Simulation summary

Calculations on polar orthorhombic (Pca21) Hf0.5Zr0.5O2 with Ba on 3.12% of the cation sites and compensating vacancies on 1.56% of the O sites ((001) film at -3% biaxial strain, one quasi-random Zr16Hf15BaO63 cell) with r2SCAN+rVV10 yield a Bader charge of Hf (average) of 2.71 e. With r2SCAN+rVV10, we obtain for P42/nmc-phase HfO2 whose cation sites are 6.25% Sc and whose O sites are 1.56% vacant, the vacancies compensating the dopant (clamped to the polar phase's (001) plane at -2% biaxial strain, in its own lowest orientation, one quasi-random Hf30Sc2O63 cell) a Bader charge of Hf (average) of 2.73 e.